Compound  Case  Functional  Remark  Result
hydroxylated (111) surface of bixbyite-type In2O3 with a bridging OH coverage of 3.4 nm⁻²  C atom (in C6H18N3Ti; bonded to 3 H and N; one of 6 alike) of the adsorbed product of the step O-H* + Ti(NMe2)4 → O-Ti(NMe2)3* + HNMe2, coverage 0.56 per nm²  r2SCAN+rVV10  the product may have lower forms  shortest C–H bond 1.09 Å; longest C–H bond length 1.10 Å; interatomic distance between bonded C and N atoms 1.47 Å; height above the topmost non-hydrogen atom of the adsorbate-free surface 1.7 Å
CH3-precovered (7.8 nm⁻²), Si-terminated NbSi2(10-12) with adsorbed SiH3SiH2SiH2  1.53 nm² cell  rev-vdW-DF2  the surface itself rearranges; an adsorbed state may be short-lived; may include a further rebuilding of the surface  sum of net atomic Bader charges over the adsorbate -0.44 e; adsorption-induced work function shift Δφ 0.40 eV; wavenumber of the stiffest harmonic adsorbate mode 2151 1/cm